crystal, symmetry, case, theory, combined contribution of all carbon atoms to the net spin magnetisation [electrons], combined contribution of all phosphorus atoms to the net spin magnetisation [electrons], combined contribution of all silicon atoms to the net spin magnetisation [electrons], combined contribution of all titanium atoms to the net spin magnetisation [electrons]
4H-SiC, "P63mc, #186", "phosphorus substituting for silicon complexed with titanium substituting for silicon, 4H host, spin-1/2 pair with charge 0 on two quasi-cubic silicon sites, roughly C1 symmetry", PBEsol on HSE06 geometries, 0.17, 0.03, 0.25, 0.56